DFT results

## HCl_ads → Cl_ads + H_ads on Ti5Si3(0001), Si/Ti-terminated
rev-vdW-DF2 results
remark: the program warned about an electronic state; the saddle is mainly another motion than the bond's breaking
Cl-H distance in the transition state (breaking bond): 1.31 Å
magnitude of the transition state's imaginary frequency (rigid slab): 162 cm-1
net Bader charge on the adsorbate in the transition state: -0.03 e
zero-point correction to the forward barrier: -0.02 eV

## Ga-Zn-O in the amorphous phase (Ga:Zn at. ratio 2:1), O atom (of a hydroxyl; neighbours Ga at 1.84 Å (which has 4 O), Zn at 1.89 Å (4 O); H at 0.987 Å; 0.99 Å from the defect) at interstitial H (charge +1; as a hydroxyl; nearest metals Zn at 2.4 Å, Ga at 2.5 Å, Ga at 2.8 Å, Ga at 2.8 Å and Ga at 2.9 Å)
LAK on r2SCAN geometries results
remark: such values missed their lab check; a learned potential made the glass; includes a lasting rearrangement of the glass
quadrupole coupling C_Q of ¹⁷O: 6.36 MHz
field-gradient asymmetry η: 0.84

## GaAlAs2 (P-4m2) doped with beryllium to 6.8×10²⁰ cm⁻³ (6.25% of the gallium sites), ordered alloy, periodic array of neutral dopants, at the undoped r2SCAN lattice, no spin-orbit coupling
TASK on r2SCAN geometries results
remark: the same calculation in HSE06 missed its lab check
optical effective mass along c (undoped host with as many holes in rigid bands): 0.475 m_e
optical effective mass perpendicular to c (undoped host with as many holes in rigid bands): 0.480 m_e

## GaN (gallium nitride), complex of a B substitutional on Ga and a N self-interstitial, charge 0, Cs symmetry, atom: the defect's B, with 4 N as neighbours
r2SCAN results
single-atom (Einstein) wavenumber (stiffest axis, with all other atoms held): 891 cm-1
single-atom (Einstein) wavenumber (middle axis, with all other atoms held): 636 cm-1
single-atom (Einstein) wavenumber (softest axis, with all other atoms held): 607 cm-1

## In-Zn-O in the amorphous phase (In:Zn at. ratio 5:1), O atom (bonded to 3 In at 2.05 to 2.20 Å), defect-free, quenched sample 5
r2SCAN results
remark: such values missed their lab check; a learned potential made the glass
quadrupole coupling C_Q of ¹⁷O: 4.73 MHz
field-gradient asymmetry η: 0.27

## bare (001) surface of C54-TiSi2, surface Ti atom (bonded to 8 Si, and to F of the adsorbate; 0.1 Å above the adsorbate-free surface's top heavy atom) beside reacted SiMe3F (split into C3H9Si (on Si and Ti) and F (on Ti)), coverage 0.64 per nm²
r2SCAN ΔSCF on r2SCAN+rVV10 geometries results
remark: its lab check passed, but had no case like this; the thin slab distorts; the surface is metastable, as it has a lower form; other products may be lower
core-level Ti 2p3/2 binding-energy shift (relative to the substrate's own line): 1.16 eV
initial-state part of the Ti 2p3/2 shift (relative to the substrate's own line): 1.39 eV
final-state (screening) part of the Ti 2p3/2 shift (relative to the substrate's own line): -0.23 eV

## monoclinic gallium(III) oxide, complex of a Be substitutional on Ga and a Ga monovacancy, charge -1, spin 1/2, on the Ga site with 4 O at a mean 1.84 Å and the Ga site with 6 O at a mean 2.00 Å, about C1 symmetry
PBEsol on HSE06 geometries results
remark: this charge is never the stable one; the ground state is unsure
net spin on all the Be atoms: 0.00 electrons
net spin on all the Ga atoms: 0.01 electrons
net spin on all the O atoms: 0.99 electrons

## In-Zn-O in the amorphous phase (In:Zn at. ratio 1:2), Zn atom (bonded to 4 O; 3.68 Å from the defect) at interstitial H (charge -1; as H on metal; nearest metals Zn at 1.6 Å, Zn at 1.7 Å, In at 2.8 Å, Zn at 2.8 Å and Zn at 3.3 Å)
HSE06 on r2SCAN geometries results
remark: such values missed their lab check; a learned potential made the glass; usually not the lowest form at this charge
quadrupole coupling C_Q of ⁶⁷Zn: -22.8 MHz

## layered hexagonal (held flat) GaN with Zn on 8.33% of the cation sites and Ti on 8.33% of the cation sites, clamped to the wurtzite phase's (0001) plane at -2% biaxial strain, one quasi-random Ga40Zn4Ti4N48 cell
r2SCAN+rVV10 results
volume per cation site: 21.88 Å³
c/a ratio: 1.645
mean in-plane stress (positive if tensile): -30.6 GPa

## first transition state in the aqueous cleavage of the Al-O bond of Al(OH)2(H2O)-OAl(OH)2(H2O) (a cluster model of Al2O3) by acetic acid, 3 further explicit waters, etchant at 1 mol/L, a path on which the metal first binds the new group; at this point: Al-O forms
ωB97M-V/SMD//B3LYP-D4 results
Al-O Wiberg bond order (bond to the leaving group): 0.45
intrinsic atomic orbital charge on the central Al: 1.49 e
intrinsic atomic orbital charge on the leaving O: -0.91 e
Al-O Wiberg bond order (forming bond): 0.18

## gaseous Co(SiH3)(CO)⁺, doublet, rearranged, cation of: carbonyl(silyl)cobalt
ωB97X-D3(BJ) results
Hirshfeld charge on the Co atom: 0.35 e
Hirshfeld spin population on the Co atom: 1.42

## F- and NH-containing amorphous Si3N4 after atomic rearrangement, one impact of a neutral 25 eV H atom, incident along the normal, aimed at a point 0.1 Å from the highest Si atom, on a line that passes 0.69 Å from F 0.6 Å above the top and 0.10 Å from Si 0.8 Å below the top, slab at 0 K, at the moment of the greatest force on the projectile
RPBE on r2SCAN geometries results
remark: not checked against measurements; one trajectory, not a mean; a learned potential made the glass
potential energy (relative to the slab at rest and the projectile far away): 19.61 eV

## (111) crystal plane of beta-phase PbF2, as a surface, ligand transfer F* + Si(CH3)4 → CH3* + SiF(CH3)3, which hands CH3 to a top Pb atom (originally bonded to 7 F), 1.35 nm² cell
HSE06-D3(BJ)//r2SCAN+rVV10 results
remark: r2SCAN+rVV10 missed its lab check on barriers; a lower path may exist; a surface atom is also pulled from its site
activation barrier (from the adsorbed state): 1.81 eV
transition-state energy (relative to the separated reactants): 1.34 eV
overall barrier (largest rise from any state to a later one, desorption included): 1.81 eV

## the reaction SiH3CH3* → CH3* + SiH3* on Ni/Si-terminated NiSi(111) precovered with 1.7 CH2CHCH2 per nm², 1.16 nm² cell
RPBE//rev-vdW-DF2 results
remark: not checked against measurements
reaction energy (each species adsorbed separately): -1.07 eV

## Ga-Zn-O in the amorphous phase (Ga:Zn at. ratio 1:5), Zn atom (bonded to 3 O at 1.89 to 1.92 Å), defect-free, quenched sample 3
HSE06 on r2SCAN geometries results
remark: such values missed their lab check; a learned potential made the glass
quadrupole coupling C_Q of ⁶⁷Zn: 52.7 MHz

## zinc-blende GeSi in F-43m, Ta on Si's site, ordered model, charge +1, Ta relaxed off the site, like an interstitial beside a vacancy
PBEsol (partly with r2SCAN force constants) + T-matrix results
remark: not checked against measurements; from a small supercell, whose images affect the defect strongly; the real, disordered material conducts heat much less well; the force constants are rough
lowest resonant phonon-scattering frequency (sharp or broad, from the scattering phase shifts): 1.5 THz